| formula | case | method | remark | result |
|---|---|---|---|---|
| dried a-SiO₂ with strained, exposed Si atoms and 1.4 free OH groups per nm² | C atom (bonded to 3 H and C; one of 4 alike) of intact adsorbed Si(OEt)4, coverage 0.69 per nm² | r2SCAN ΔSCF on r2SCAN+rVV10 geometries | its lab check passed, but had no case like this; one small patch, and a learned potential made the glass; the surface is metastable, as it has a lower form; at best metastable, as a reacted form is lower | core-level C 1s binding energy (from the vacuum level of the adsorbate-free surface, calibrated to one measured line) 290.99 eV |
| bare Pt(111) surface | C atom (in C9H15Pt; bonded to 3 H and Pt; 5.8 Å above the adsorbate-free surface's top heavy atom; one of 2 alike) of the adsorbed product of the step Pt(MeCp)Me3 → C9H15Pt* + H* (Pt(MeCp)Me3 dissociates at a C-H bond of the ring's methyl), coverage 0.94 per nm² | r2SCAN ΔSCF on r2SCAN+rVV10 geometries | its lab check passed, but had no case like this; the program warned about the relaxation's electronic state; the product may have lower forms; a charge-transfer final state, so the main line may lie higher | core-level C 1s binding energy (from the Fermi level, calibrated to one measured line) 283.90 eV |
| clean c-TaN(100) with a distorted structure | C atom (bonded to 2 H and 2 C; 3.0 Å above the adsorbate-free surface's top heavy atom) of intact adsorbed BuSH, coverage 0.65 per nm² | PBEsol ΔSCF on r2SCAN+rVV10 geometries | its lab check passed, but had no case like this; the thin slab distorts; the surface is metastable, as it has a lower form; the slab is probably too thin, so it may be 0.4 eV off; the hole is probably overscreened in this small cell | core-level C 1s binding energy (from the Fermi level, calibrated to one measured line) 285.96 eV |
| bare α-Al2O3(0001) | C atom (in CO; bonded to O, and to Al of the surface) of the adsorbed product of the step CCTBA → CO* + C11H10Co2O5* (CCTBA dissociates at its Co-C bond), coverage 0.73 per nm² | r2SCAN ΔSCF on r2SCAN+rVV10 geometries | its lab check passed, but had no case like this; the product may have lower forms; less sure, as electrons probably drifted into a level that the hole pulls down; functionals disagree widely | core-level C 1s binding energy (from the vacuum level of the adsorbate-free surface, calibrated to one measured line) 293.37 eV |
| bare InP(110) surface | C atom (bonded to 3 H and C; one of 2 alike) of intact adsorbed iPrOH, coverage 0.68 per nm² | r2SCAN ΔSCF on r2SCAN+rVV10 geometries | its lab check passed, but had no case like this | core-level C 1s binding energy (from the vacuum level of the adsorbate-free surface, calibrated to one measured line) 290.00 eV |
| hydroxylated monoclinic HfO2(-111), with 2.3 terminal OH, 2.3 bridging OH and 2.3 H2O per nm² | C atom (bonded to H, N and C; one of 2 alike) of intact adsorbed pyridine, coverage 0.76 per nm² | HSE06 ΔSCF on r2SCAN+rVV10 geometries | its lab check passed, but had no case like this | core-level C 1s binding energy (from the vacuum level of the adsorbate-free surface, calibrated to one measured line) 291.17 eV |
| O-precovered Ru(0001) (0.25 ML, hcp sites, 2×2) | C atom (bonded to 3 H and C) of intact adsorbed BuPO3H2, coverage 0.57 per nm² | RPBE ΔSCF on r2SCAN+rVV10 geometries | its lab check passed, but had no case like this | core-level C 1s binding energy (from the Fermi level, calibrated to one measured line) 284.23 eV |
| clean (0001) surface of β-Si₃N₄ | C atom (bonded to 3 H and C) of intact adsorbed Pt(MeCp)Me3, coverage 0.67 per nm² | HSE06 ΔSCF on r2SCAN+rVV10 geometries | its lab check passed, but had no case like this; the surface is metastable, as it has a lower form; partly dissociated, with a bond stretched by over 18%; at best metastable, as a reacted form is lower | core-level C 1s binding energy (from the vacuum level of the adsorbate-free surface, calibrated to one measured line) 291.18 eV |
| a-InGaZnO₄ functionalized with OH at 6.9 groups/nm² | C atom (in C2H5Ga; bonded to 2 H, C and Ga) of the adsorbed product of the step O-H* + O-GaEt2* → (O)2GaEt* + C2H6 (earlier: GaEt3 binds at O-H and loses Et as C2H6), coverage 0.86 per nm² | PBEsol ΔSCF on r2SCAN+rVV10 geometries | its lab check passed, but had no case like this; one small patch, and a learned potential made the glass; the surface is metastable, as it has a lower form; the product may have lower forms | core-level C 1s binding energy (from the vacuum level of the adsorbate-free surface, calibrated to one measured line) 288.84 eV |
| HfO₂/SiO₂ bilayer on (001)-oriented Si₀.₇₅Ge₀.₂₅ epitaxially strained to the Si lattice | added C atom (bonded to 1 H at 1.11 Å and 3 Si at 1.96 to 1.97 Å; 2.8 Å into the Si0.75Ge0.25 from the Si0.75Ge0.25/SiO2 interface at the channel's upper face) at C on Si's site with added H (charge 0; spin moment 1 μB; 3.1 Å into the Si0.75Ge0.25 from the Si0.75Ge0.25/SiO2 interface at the channel's upper face) in a stack | HSE06 ΔSCF | atoms' shifts narrowly missed their lab check; one small model of the interface; the alloy is an ordered stand-in; the mean of any spin-split line | core-level C 1s binding energy (from the valence band maximum of Si0.75Ge0.25, calibrated to one measured line) 283.66 eV |
| bare Mo(110) surface | C atom (bonded to 3 C, and to Mo of the surface) of intact adsorbed Ru(EtCp)2, coverage 0.89 per nm² | r2SCAN ΔSCF on r2SCAN+rVV10 geometries | its lab check passed, but had no case like this; partly dissociated, with a bond stretched by over 18% | core-level C 1s binding energy (from the Fermi level, calibrated to one measured line) 284.56 eV |
| OH/H-terminated Si₀.₅Ge₀.₅(100) (OH on Si and H on Ge of each dimer, alternating sides along the row) | C atom (in C2H5Zn; bonded to 3 H and C) of reacted ZnEt2 (split into C2H5Zn (on Ge and O) and C2H5 (on Si)), coverage 0.82 per nm² | r2SCAN ΔSCF on r2SCAN+rVV10 geometries | its lab check passed, but had no case like this; one random arrangement of the alloy; other products may be lower | core-level C 1s binding energy (from the vacuum level of the adsorbate-free surface, calibrated to one measured line) 289.58 eV |